Calculated properties

| Compound | Symmetry | Theory | Result |
|---|---|---|---|
| MgHfPd2 | Cmmm, No. 65 | r²SCAN | volume 17.2 Å³/atom |
| TiNBr | R-3m | r²SCAN+D3(BJ) | hole mass (harmonic mean over directions) 1.096 m_e |